{"formula": "tetragonal AgAlSn", "sg": "I4mm", "xc": "PBEsol", "formation energy [eV/atom]": 0.1}
{"formula": "tetragonal RbBiRu2O6", "sg": "P4/mmm", "xc": "PBE", "density of states within about 0.2 eV of the Fermi level [states/eV per atom]": 0.491}